First-principles data

Crystal; Symmetry; System; Theory; Result
wolframite-type NbScO4; P2/c; -; DFT (r2SCAN); "density 4.80 g/cm³; energy above competing phases -54 meV/atom; cohesive energy 7.00 eV/atom"
TiSc2N2; P-3m1; -; r²SCAN+D4; "density 4.23 g/cm³; energy above competing phases 104 meV/atom; states at Fermi level 0.29 per eV per atom"
Al6TaHf; I4mm; -; DFT (r2SCAN); "density 6.66 g/cm³; energy above competing phases 50 meV/atom; cohesive energy 4.84 eV/atom; states at Fermi level 0.31 per eV per atom"
BiGe2O6; P-31m; NM calculation; r²SCAN+rVV10; "density 7.38 g/cm³; cohesive energy 4.70 eV/atom"
Rh3CrCo2S8; R-3m; -; r²SCAN+rVV10; "density 5.20 g/cm³; energy above competing phases 4 meV/atom; cohesive energy 4.68 eV/atom"
InNa5Se4; Pbca; -; r²SCAN+rVV10; "density 3.17 g/cm³; energy above competing phases 29 meV/atom; cohesive energy 3.06 eV/atom"
VNb8; I4/mmm; -; DFT (r2SCAN); "density 8.31 g/cm³; energy above competing phases 24 meV/atom; cohesive energy 6.22 eV/atom; states at Fermi level 1.23 per eV per atom"
WAl2O6; P42/mnm; -; DFT (r2SCAN); "density 6.40 g/cm³; energy above competing phases 13 meV/atom; cohesive energy 6.43 eV/atom"
NiBaO2; Cmcm; -; r²SCAN+U; "density 6.03 g/cm³; energy above competing phases 22 meV/atom"
Y2Ca3Te3Se2; R3m; -; DFT (r2SCAN); "density 4.88 g/cm³; energy above competing phases 27 meV/atom; cohesive energy 4.57 eV/atom; states at Fermi level 0.18 per eV per atom"
LaOI; P4/nmm; -; r²SCAN+rVV10; "density 5.94 g/cm³; energy above competing phases -183 meV/atom; cohesive energy 5.95 eV/atom"
CuBe2GaSe4; I-4; -; r²SCAN+rVV10; "density 5.07 g/cm³; energy above competing phases 17 meV/atom; cohesive energy 3.95 eV/atom"